Calculations on GaVO$_2$ [R$\bar{3}$m] with r²SCAN yield a cell parameter a of 2.791 Å, a unit cell dimension c of 19.54 Å, a density of 5.768 g/cm3 and a mean nearest-neighbour distance of 2.009 Å.
With r²SCAN, we obtain for Au$_6$PtAg [I4/mmm] a cell parameter a of 4.154 Å, a unit cell dimension c of 15.96 Å, a density of 17.90 g/cm3, a mean nearest-neighbour distance of 2.861 Å, a minimum first-shell coordination distance d$_{min}$ of Ag of 2.851 Å and a distance from Ag to its farthest first-shell neighbor of 2.938 Å.
With HSE, we obtain for SiSe$_2$ [P2$_1$/c] a cell parameter a of 7.875 Å, a b of 8.003 Å, a unit cell dimension c of 15.82 Å, a density of 3.797 g/cm3, a mean nearest-neighbour distance of 2.283 Å and a conventional unit-cell parameter β of 101.8 °. In experiments on SiSe2 (Ibam), the density is 3.65 g/cm³.
Calculations on RuNiSmGe$_2$ [I$\bar{4}$m2] (3 GPa) with GGA-PBEsol yield a cell parameter a of 3.990 Å, a unit cell dimension c of 10.43 Å, a density of 9.107 g/cm3, a mean nearest-neighbour distance of 2.527 Å, a minimum first-shell coordination distance d$_{min}$ of Sm of 3.110 Å and a distance from Sm to its farthest first-shell neighbor of 3.283 Å.